First-principles data

α-tin monoxide, N(O)–Y(Sn) complex | HSE06 (remark: N_O–Y_Sn(0) has rearranged away from the named sites) | association energy (energy released on pairing) for N(O)⁻ + Y(Sn)⁺ ⇌ (N(O)–Y(Sn))⁰ 0.12 eV
As₂Co₂Eu (103) surface (I4/mmm, tetragonal), Co termination above As | r2SCAN | surface energy per unit area 0.83 J/m²
CuLa₃Se₇Sn (P6₃, hexagonal) | r2SCAN+rVV10 | E above hull 0.0 meV per atom | cohesive energy of the solid 4.92 eV/atom | crystallographic density D_x 6.09 g/cm^3 | formation energy per atom including spin-orbit coupling -1.653 eV/atom [expt.: density 6.1208 g/cm³ (hexagonal, calculated from X-ray cell)]
Al₃Ba₃Ga₂ (101̄1) surface (P6₃/mmc, hexagonal), half a plane of Al termination above Ba | r2SCAN | vacuum work function 2.06 eV
Ag₂HgS₄Sn (001) surface (I4̄2m, tetragonal), half a plane of Ag termination above 2 S, from the bulk band edges | HSE06 | conduction band minimum below the vacuum level 4.76 eV
alpha-manganese selenide (210) surface (Fm3̄m, cubic), MnSe termination above MnSe, from the bulk band edges | r2SCAN | conduction band minimum below the vacuum level 3.20 eV
Pt₄Zr₃ (101̄1) surface (R3̄, rhombohedral), half a plane of Zr₂Pt termination above Pt | r2SCAN | Δz of surface Pt (positive away from the slab center) -0.02 angstrom
RuSSb (P2₁/c, monoclinic), Se(S) defect, at the chemical potential limit most favorable to the defect | r2SCAN with HSE06 band edges | formation energy in the 0 charge state with the Fermi level at the valence band maximum 0.12 eV | formation energy in the -1 charge state with the Fermi level at the valence band maximum 1.79 eV | formation energy in the -2 charge state with the Fermi level at the valence band maximum 3.29 eV
Ti2Ni2GaSb (I-42d), self-trapped electron | r2SCAN (remark: no self-trapped carrier was found) | E_ST 0.00 eV
ZrNBr (R-3m) | r2SCAN+rVV10 | single-layer thickness (outermost atoms, center to center) 6.56 angstrom | layer strain upon isolation from the bulk 0.0 % | stacking period per layer in the parent crystal 9.78 angstrom | closest interlayer contact distance 3.85 angstrom
BaDyCuTe3 (Cmcm), (001) surface, ending in half a plane of BaCuTe over Te | r2SCAN+rVV10 (remark: 4f levels left out) | height of occupied surface states above the valence-band maximum (VBM) 0.17 eV | mean in-plane tensile surface stress 0.0 N/m
InS₃Sc (Cmc2₁, orthorhombic), vanadium at the scandium position | r2SCAN+rVV10 with HSE06 band edges | (+/0) CTL above the VBM 0.29 eV | donor ionization energy (+/0) 2.38 eV | acceptor ionization energy (0/-) 1.46 eV | (0/-) CTL below the CBM 1.21 eV